Computed values

Hf3CSb (Cmcm) by linear response in r2SCAN -> electron-phonon coupling strength 0.38
strontium lutetium copper sulfide SrLuCuS3 (Cmcm) by a photodiode's simulation (drift-diffusion, with HSE06's gap and AMSET on r2SCAN's bands) -> bandwidth × quantum efficiency 0.00 GHz
hexagonal ZnIn2S4 (P-3m1) by Boltzmann equation in r2SCAN+rVV10 -> relative coherence contribution to the lattice thermal conductivity at 300 K (BTE, r2SCAN) 2.95 %, max/min LTC anisotropy at 300 K (DFT-r2SCAN + BTE) 7.00, smallest principal value of the lattice thermal conductivity tensor at 300 K from r²SCAN with van der Waals interactions 0.81 W/m-K, r2SCAN+vdW average phonon linewidth-to-frequency ratio at 300 K 6.4 %, average lattice thermal conductivity at 300 K from the Boltzmann transport equation with r2SCAN 4.03 W/m-K
La2Mn2O3Se2 (I4/mmm) by HSE06 -> computed lowest direct bandgap 3.04 eV
sodium calcium iodide Na2Ca3I8 (R-3m) by HSE06 -> magnetic moment 0.00 μB/atom
barium strontium oxide BaSr2O3 (P-3m1) by r2SCAN -> aa component of the lattice thermal conductivity tensor at 300 K (BTE with r2SCAN force constants) 4.24 W/m-K, BTE-calculated b-direction phonon thermal conductivity κ_ph at 300 K in r2SCAN 4.24 W/m-K, κ_ph ∥ c (300 K, BTE, r2SCAN) 4.15 W/m-K, phonon mean free path at 50% cumulative lattice thermal conductivity at 300 K (BTE, r2SCAN) 19.1 nm, directionally averaged lattice thermal conductivity κ_l at 300 K for a monoisotopic composition (Peierls–Boltzmann equation, r2SCAN) 4.22 W/m-K, fractional four-phonon contribution to the inverse lifetime of heat-carrying phonons at 300 K from Boltzmann transport theory at the r2SCAN level 10.5 %
(041) ScGeTe4 surface (Cmc21) by r2SCAN+rVV10 -> surface energy per unit area 0.23 J m⁻²
calcium silver germanide CaAg6Ge2 (P-3m1), (01-12)-oriented surface by r2SCAN+rVV10 -> surface energy per unit area 1.12 J m⁻²
(110) antiperovskite Mn3NiN surface by r2SCAN -> electron work function 3.61 eV
Cu8GeS6 (Pna21) by r2SCAN -> density ρ 5.27 g/cm3, signed distance to the hull of all other phases (positive above) 77 meV per atom, cohesive energy of the solid 3.76 eV/atom; vs lab value: Cu8GeS6 (α, Pmn21): density = 5.24 g/cm³ (experimental density)
scandium nickel silicide Sc3Ni2Si3 (Cmcm) by anisotropic Eliashberg theory in r2SCAN -> r2SCAN superconducting critical temperature from the anisotropic Eliashberg equations with any spin–orbit coupling (SOC) correction applied 0.0 K
LiBiPd2O4 (P4/nmm) by AMSET without the carriers' screening of phonons (r2SCAN's bands fitted to HSE06's, with spin-orbit coupling) -> n-type carrier mobility at 900 K computed with AMSET 11 cm²/Vs, (S²σ)_max (n-type, T = 900 K, AMSET) 10.0 μW/(cm K²), Seebeck coefficient calculated with AMSET at 900 K and an electron concentration of 10¹⁹ cm⁻³ -420 μV/K, maximum n-type thermoelectric figure of merit at 900 K for an assumed κ_L 0.61, electron mobility μ_e at 900 K along the second-highest-mobility axis (AMSET) 12 cm²/Vs, polar optical phonon scattering rate of electrons in the pure crystal at 900 K 250.7 per ps
zinc telluride ZnTe, temperature: 900, bands: hse06, carriers: electrons, doping: 19 by strained cells' stresses (r2SCAN+rVV10) -> longitudinal modulus used as AMSET input 86 GPa
calcium zinc silicide Ca2ZnSi3 (Fmmm), (012)-oriented surface by r2SCAN -> electron work function 3.89 eV
Sc-Ga compound Sc5Ga3 (C2/m), (111)-oriented surface by r2SCAN -> electron work function 3.24 eV
(0001) BaGeSi3O9 surface (P-6c2) by r2SCAN (remark: perhaps lowered by a distortion) -> surface energy per unit area 1.67 J m⁻²
InSbS3 (Pnma) by phonons at Γ and the response to a field (r2SCAN+rVV10) -> low-frequency dielectric constant used as input to AMSET 26.6, effective polar-optical-phonon (POP) energy 26 meV
T2-phase Ta5GeB2 by r2SCAN -> ω_p,mid/ω_p,max (principal values) 1, α_sol (flat surface) 46 %, visible light transmission (VLT) at 200 nm film thickness 0.00 %, localized surface plasmon resonance quality factor −ε_1/ε_2 at 555 nm 0.00, reflectance at 555 nm 49 %, difference in %R between polarizations (λ = 555 nm) 6 points
wurtzite-derived Zn3WN4 by r2SCAN -> high-frequency dielectric constant ε_∞ (r2SCAN) 6.33
titanium vanadium silicide Ti3V2Si3 (P63/mcm), (0001)-oriented surface by r2SCAN -> electron work function 3.68 eV
YTa7O19 (P-6c2) by HSE06 -> computed lowest direct bandgap 4.83 eV, computed E_g (with SOC) 4.65 eV
Cs-Cd compound Cs3Cd7 (Cmmm) by r2SCAN -> shear modulus 7 GPa, modulus of elasticity 18 GPa
barium niobium oxide BaNb2O6 (Pmma), (001)-oriented surface by r2SCAN (remark: perhaps lowered by a distortion) -> surface energy per unit area 0.84 J m⁻²
manganese palladium gallium antimonide Mn2Pd4GaSb (P4/mmm) by r2SCAN -> density ρ 9.66 g/cm3, signed distance to the hull of all other phases (positive above) 39 meV per atom, cohesive energy of the solid 4.05 eV/atom, electronic density of states at the Fermi level N(E_F) 0.35 per eV per atom